Simulation summary

Compound, Case, Method, Remark, Result
amorphous SiO₂ slab bearing 4.1 OH per square nanometer of surface, "band of the antisymmetric deformation of CH3 bonded to N (2 modes per cell) at the reacting site after the step O-H* + (O)2Hf(NEtMe)2* → (O)3Hf(NEtMe)* + HNEtMe (earlier: Hf(NEtMe)4 binds at O-H and loses NEtMe as HNEtMe, then the grafted group loses NEtMe as HNEtMe to another O-H), 1.5 nm² cell", DFT-PBEsol, "not checked against measurements; one small patch, and a learned potential made the glass; the product may have lower forms; rough, from few k-points", "infrared band strength per cell, summed over the two in-plane axes 18 km/mol"
β-Si3N4(0001) with 6.0 NH2 and 6.0 NH per nm², "band of the twist of CH2 bonded to C and Si (mixed with the rock of CH3 bonded to C; one mode per cell) at the reacting site after the step N-H* + Si(nPr)(OMe)3 → N-Si(nPr)(OMe)2* + MeOH, 1.5 nm² cell", r²SCAN+rVV10, not checked against measurements; the product may have lower forms, I_IR per cell (E ⊥ surface) 13 km/mol
silicon (111) surface terminated with one OH group per outermost atom, "band of the bend of OH bonded to Si (5 modes per cell) at the reacting site before the step O-H* + SiMe3(NMe2) → O-SiMe3* + HNMe2, 1.2 nm² cell", DFT-PBEsol, not checked against measurements; an idealized termination, I_IR per cell (E ⊥ surface) 130 km/mol
amorphous InGaZnO₄ slab bearing 6.9 OH per square nanometer of surface, "band of the symmetric C-H stretch of CH3 bonded to C (2 modes per cell) at the reacting site after the step O-AlMe(OiPr)* + H2O → O-Al(OH)(OiPr)* + CH4 (earlier: AlMe2(OiPr) monomer binds at O-H and loses Me as CH4), 1.2 nm² cell", r²SCAN+rVV10, "not checked against measurements; one small patch, and a learned potential made the glass; the product may have lower forms", I_IR per cell (E ⊥ surface) 6.7 km/mol
bare (0001)-oriented Ru, "band of the symmetric N-C stretch of CH3 bonded to N (one mode per cell) at the reacting site before the step NMe2* → MeN=CH2* + H* (earlier: NMe2 is adsorbed alone), 1.0 nm² cell", r²SCAN+rVV10, not checked against measurements, I_IR per cell (E ⊥ surface) 5.9 km/mol